## ZrTiSi in P4/nmm
DFT (r2SCAN) results
ΔHf: -0.83 eV per atom

## lithium strontium iron oxide Li2Sr3Fe4O11 in Cmmm
r²SCAN+U results
ΔHf: -2.20 eV per atom

## potassium sodium thallium fluoride K2NaTlF6 in Fm-3m
hybrid DFT (HSE06) results
ΔHf: -2.51 eV per atom

## calcium titanium fluoride CaTiF5 in C2/c
DFT (r2SCAN) results
ΔHf: -3.90 eV per atom

## LuSF in P4/nmm
r²SCAN+rVV10 results
ΔHf: -3.28 eV per atom

## uranium osmium silicide U2OsSi in I4/mmm, spin-paired calculation
DFT (r2SCAN) results
ΔHf: -0.24 eV per atom

## ordered HfMoI2.5Cl4.5 in P1
r²SCAN+U results
ΔHf: -1.41 eV per atom

## cesium silver chromium chloride Cs2AgCrCl6 in P-3m1
r²SCAN+rVV10 results
ΔHf: -1.77 eV per atom

## yttrium platinum silicide YPt2Si2 in P4/nmm
DFT-PBEsol results
ΔHf: -1.16 eV per atom

## gold phosphide Au2P7 in C2/m
DFT (r2SCAN) results
ΔHf: -0.09 eV per atom

## Li3SmTl4 in P4/mmm
DFT (r2SCAN) results
ΔHf: -0.30 eV per atom

## intermetallic La4Mg3Al in Im-3m
DFT (r2SCAN) results
ΔHf: -0.19 eV per atom

## silver mercury sulfide Ag2HgS2 in C2/m
r²SCAN+D4 results
ΔHf: -0.16 eV per atom

## Ba2CdTl2Pb in P3m1
DFT (r2SCAN) results
ΔHf: -0.55 eV per atom

## intermetallic EuPb in P4/mmm
r²SCAN+rVV10 results
ΔHf: -0.73 eV per atom

## lutetium(III) sulfide in Pnma
hybrid DFT (HSE06) results
ΔHf: -2.19 eV per atom